Computed values

Task: estimate the r2SCAN+rVV10, from the Fermi surface result for orthorhombic WTe2Br in Pmmn.
Answer: mean plasma frequency 2.81 eV

Task: estimate the r2SCAN+rVV10, from the Fermi surface result for 1T-nickel ditelluride in P-3m1.
Answer: mean plasma frequency 4.94 eV

Q: What does r2SCAN+rVV10, from the Fermi surface give for tetragonal Ti2CSb2 in I4/mmm?
A: The mean plasma frequency is 3.23 eV.

Task: estimate the r2SCAN, from the Fermi surface result for tetragonal strontium germanide (Sr5Ge3) in I4/mcm.
Answer: mean plasma frequency 1.13 eV

Task: estimate the r2SCAN, from the Fermi surface result for trigonal La2PI2 in P-3m1.
Answer: mean plasma frequency 2.70 eV

Task: estimate the r2SCAN, from the Fermi surface result for cubic iron ruthenium nitride (Fe3RuN) in Pm-3m.
Answer: mean plasma frequency 3.41 eV

Task: estimate the r2SCAN, from the Fermi surface result for orthorhombic potassium gold sulfide (K6Au3S2) in Immm.
Answer: mean plasma frequency 2.75 eV

Q: What does PBE, from the Fermi surface give for trigonal yttrium scandium germanide (Y4ScGe3) in P-31m?
A: The mean plasma frequency is 1.61 eV.

Task: estimate the r2SCAN, from the Fermi surface result for SrPdBi in Pnma.
Answer: mean plasma frequency 3.16 eV

Q: What does r2SCAN, from the Fermi surface give for L21 Pd2MnIn?
A: The mean plasma frequency is 7.35 eV.

Task: estimate the r2SCAN, from the Fermi surface result for trigonal scandium iridium boride (ScIr2B2) in P31.
Answer: mean plasma frequency 1.87 eV

Q: What does r2SCAN+rVV10, from the Fermi surface give for monoclinic zirconium tritelluride in P21/m?
A: The mean plasma frequency is 3.33 eV.

Q: What does r2SCAN+rVV10, from the Fermi surface give for hexagonal potassium barium germanide (KBaGe6) in P-6m2?
A: The mean plasma frequency is 5.70 eV.

Q: What does r2SCAN+rVV10, from the Fermi surface give for trigonal CaY2SbPo2 in P-3m1?
A: The mean plasma frequency is 3.01 eV.

Q: What does r2SCAN, from the Fermi surface give for hexagonal copper titanium nitride (CuTi4N3) in P63/mmc?
A: The mean plasma frequency is 3.43 eV.

Q: What does r2SCAN, from the Fermi surface give for rhombohedral intermetallic Ca5La4Pd6 in R3?
A: The mean plasma frequency is 1.36 eV.